Simulation summary

At the r²SCAN level, the $\mathrm{Zn_{Al}}$-$\mathrm{Hf_{Al}}$ complex in wurtzite AlN (charge-state-specific ground-state geometry) (remark: not checked against measurements) shows a relaxation volume in charge state 0 of 11.2 Å3, a rate of change of formation energy with (001) in-plane biaxial tensile strain at charge 0 of -271 meV/%, a rate of change of the formation energy with uniaxial-stress tensile strain along [100], q = 0, lowest value over orientations of -98 meV/% and a strain derivative of the defect formation energy for uniaxial stress along [100] (tensile strain positive), charge state 0, maximum over defect orientations of -94 meV/%.
At the transition-state theory with Eckart tunneling on ωB97M-V//ωB97X-D3(BJ) level, the gas-phase protolysis Pt(MeCp)(CH3)3 + (CH3)3CNH2 → Pt((CH3)3CNH)(MeCp)(CH3)2 + CH4 (remark: this method missed its lab check on rates) shows a log10 of the per-collision reaction probability at 100 °C in the high-pressure limit of -33.2, a log10 of the per-collision reaction probability at 200 °C in the high-pressure limit of -27.8, a log10 of the per-collision reaction probability at 300 °C in the high-pressure limit of -24.1 and a log10 of the per-collision reaction probability at 400 °C in the high-pressure limit of -21.5.
According to r2SCAN+rVV10, a zero-bias MIM junction of FE Hf$_{0.5}$Zr$_{0.5}$O$_{2}$(111) (Pca2_1) with Ru(0001) on both sides (6 cation planes thick, ordered alloy, hcp Ru strained to fit the film, abrupt single-domain model, polarization counted from cubic fluorite, with Al in place of the metal of the electrode's first plane at its top interface, polarized toward the top interface, planes counted from the interface that the polarization points away from) (remark: not checked against measurements) has an average cation Bader charge in cation layer 1 of 2.57 e, an average cation Bader charge in cation layer 2 of 2.67 e, an average cation Bader charge in cation layer 3 of 2.67 e, an average cation Bader charge in cation layer 4 of 2.67 e, an average cation Bader charge in cation layer 5 of 2.67 e and an average cation Bader charge in cation layer 6 of 2.45 e.
According to r2SCAN+rVV10, the etch step (*CH2)SiF(CH3)2 + HF(g) + NH3(g) → *CH3 + NH3(g) + SiF2(CH3)2(g) (HF breaking the last Si-C back bond, with NH3 as the proton's relay) on (101) surface of α-cristobalite SiO$_{2}$ with a single-silanol density of 4.9 nm⁻² (1.63 nm² surface cell) (remark: not checked against measurements) has a ΣE(isolated products) − ΣE(isolated reactants) of -1.16 eV, an adsorbed product complex energy with respect to the isolated reactants of -2.25 eV and an E(both gaseous products desorbed) − E(both adsorbed) of 1.09 eV.
At the RPBE//rev-vdW-DF2 level, cleavage of Ta(CH$_{3}$)$_{3}$Cl$_{2}$* into Ta(CH$_{3}$)$_{3}$Cl* + Cl* on an Al$_{3}$Ta(110) slab terminated by Al and pre-covered by 3.6 CH$_{3}$CH(CH$_{2}$)CH$_{3}$ per nm² (surface cell area 1.4 nm²) (remark: the barrier may be too high, as the path starts above the reactants' lowest state; the saddle has no imaginary mode on a rigid slab; the layer rearranges into a higher form than its reference, and a lower one may exist) shows an E$_{TS}$ − E(gas-phase reactant) of 2.08 eV.
At the HSE06 level, the $\mathrm{Cu_{Ga}}$ defect in CuAu-type In$_{0.5}$Ga$_{0.5}$As (μ$_{tot}$(q = -1) = 1 μB, μ$_{tot}$(q = -2) = 0 μB) shows a mass-weighted structural difference ΔQ = (Σ m$_{i}$ ΔR_i²)^½ between charge states -1 and -2 of 2.27 amu^½ Å and a maximum displacement of any atom between the q = -1 and q = -2 geometries of 0.07 Å.
According to ωB97M-V/SMD//B3LYP-D4, the second intermediate in the aqueous cleavage of the Ga-O bond of Ga(OH)2(H2O)-OSn(OH)3 (a cluster model of an oxide of In, Ga, Zn or Sn, such as IGZO or ITO) by HF2⁻ (3 further explicit waters, etchant at 1 mol/L, a path on which the metal first binds the new group; at this point: with the bond whole and a new group other than water on the metal) has a bond order (Wiberg) of the Ga–O linkage to the departing fragment of 0.44, an IAO net charge q(Ga) of the central atom of 1.36 e and an IAO-derived partial atomic charge on the O being displaced of -0.85 e.
At the r2SCAN-D4//ωB97X-D3(BJ) level, the gas-phase dissociation As(NEt2)2(OH) → As(NEt2)2 + OH (remark: not checked against measurements) shows a bond dissociation energy at 0 K of 3.47 eV.
At the HSE06 ΔSCF on r2SCAN+rVV10 geometries level, an O atom (in C6H15O3Ti; bonded to H and Ti; accepting an H bond from O) of the adsorbed product of the step O-Ti(OiPr)3* + H2O → O-Ti(OH)(OiPr)2* + iPrOH (earlier: Ti(OiPr)4 binds at O-H and loses OiPr as iPrOH) on non-crystalline InGaZnO$_{4}$ carrying 6.9 OH per nm² of surface (adsorption density 0.86 nm⁻²) (remark: its lab check passed, but had no case like this; one small patch, and a learned potential made the glass; the surface is metastable, as it has a lower form; the product may have lower forms) shows an O 1s core-level binding energy (CLBE, from the surface's pre-adsorption vacuum level, aligned to one measured peak) of 535.94 eV and an O 1s core-level shift with respect to the substrate line of 1.40 eV.
According to harmonic transition-state theory on rev-vdW-DF2, the reaction AlH(iPr-amd)* → AlH* + iPr-amd* on Al-terminated Ni2Al3(10-11) (iPr-amd: N,N'-diisopropylacetamidinate) (remark: this method missed its lab check on barriers) has a log₁₀ of the forward rate constant k$_{f}$ (s⁻¹) at 200 °C of -0.5, a log₁₀ of the forward rate constant k$_{f}$ (s⁻¹) at 300 °C of 1.9, a log₁₀ of the forward rate constant k$_{f}$ (s⁻¹) at 400 °C of 3.6 and a log₁₀(k_−1/s⁻¹), reverse step, per site with θ = 1 for each reacting adsorbate, T = 300 °C of -0.2.
At the r2SCAN on HSE06 geometries level, the $\mathrm{Zn_{Ga}}$-$\mathrm{Ca_{Ga}}$ complex in monoclinic Ga$_{2}$O$_{3}$ (charge -1, spin 1/2, on the Ga site with 4 O at a mean 1.84 Å and the Ga site with 6 O at a mean 2.00 Å, about C1 symmetry, nucleus: O with 3 Ga at 1.87 to 2.00 Å, 2.5 Å from the atom with the most spin) shows a ¹⁷O NQCC of 2.90 MHz and a net spin within the atom's Voronoi cell of 0.155 electrons.
According to r2SCAN molecular dynamics, one impact of a neutral 50 eV Ar atom on bare (100) face of Si$_{0.5}$Ge$_{0.5}$ reconstructed into a p(2×2) pattern of tilted dimers (incidence angle 75° to the normal, impact parameters 1.37 Å (Ge, 1.4 Å below the top) and 1.78 Å (Si, 0.9 Å below the top), 0 K, depth zero at the highest host atom, positive inward, negative outward) (remark: one trajectory, not a mean) has a kinetic energy of the substrate at t = 201.9 fs of 0.95 eV and a kinetic energy of the substrate at t = 242.6 fs of 1.12 eV.
At the RPBE on r2SCAN geometries level, Hf interstitial in a-Ru$_{80}$P$_{20}$ (relaxed from the largest voids, site-averaged) (remark: not checked against measurements; a learned potential made the glass) shows a solution energy relative to bulk Hf of -0.87 eV.
According to r2SCAN+rVV10//rev-vdW-DF2, CH3NCCH2 adsorbed on Al/Cu-terminated η2-CuAl(001) (axes b < c < a) (remark: the same calculation in rev-vdW-DF2 missed its lab check) has a binding energy to the surface (negative if bound) of -2.88 eV and a formation energy w.r.t. CH$_{4}$(g) + NH$_{3}$(g) + H$_{2}$(g) of 2.81 eV.
According to optB88-vdW//rev-vdW-DF2, surface-bound SiH$_{3}$N(C(CH$_{3}$)(NCH(CH$_{3}$)$_{2}$))(CH(CH$_{3}$)$_{2}$) on the Cu(111) slab (remark: the same calculation in rev-vdW-DF2 missed its lab check on binding energies; a lower, chelated state may have been missed) has a harmonic ΔG$_{ads}$ at 200 °C, 10 Pa of 0.57 eV, a harmonic ΔG$_{ads}$ at 300 °C, 10 Pa of 0.88 eV and a harmonic ΔG$_{ads}$ at 400 °C, 10 Pa of 1.19 eV.
At the HSE06 level, Mg on Hf's site next to Zr on Hf's site in monoclinic HfO2 (P21/c) (charge -1, spin 1/2, about C1 symmetry, nucleus: Mg with 6 O at 2.02 to 2.24 Å, part of the defect, 2.17 Å from the atom with the most spin) (remark: this charge is never the stable one; the isotropic part lacks core polarization) shows a ²⁵Mg Fermi contact term a$_{iso}$ of 1.96 MHz and an anisotropic ²⁵Mg hyperfine coupling constant b (A∥ = a + 2b) of -0.25 MHz.